Mg$_{2}$PtPd (space group Cmmm, orthorhombic) was studied in LAK (remark: doubtful: it includes the strain energy of another functional's geometry), where its E$_{form}$ equals -0.79 eV/atom.
Within DFT-LDA, BiAlTe$_{3}$ (space group P2$_{1}$/m, monoclinic) (remark: doubtful: it includes the strain energy of another functional's geometry) is found to have an E$_{form}$ of -0.18 eV/atom.
Hf$_{4}$Co$_{2}$Ni$_{2}$SiGe$_{7}$ (space group Cm, monoclinic) was studied in SevenNet-l3i5 (machine-learned potential), where its E$_{form}$ equals -0.43 eV/atom.
Sr2RhCoSi2 (space group P-4m2) was studied in DFT (PBEsol), where its E$_{form}$ equals -0.64 eV/atom.